DFT results

r2SCAN gives ABW-type AlO₄RbSi a formation energy per atom of -3.02 eV per atom.
r2SCAN gives the Liᵢ defect in hexagonal Al₃NZr₅ (P6₃/mcm, No. 193) a binding energy of an extra lithium atom to the host lattice of -1.93 eV, a voltage on addition of one Li atom of -1.93 V, a V(host + one Li atom) − V(host) of 12.8 Å³ and a change in total magnetization of the cell upon insertion of one Li atom of 0.00 Bohr magnetons.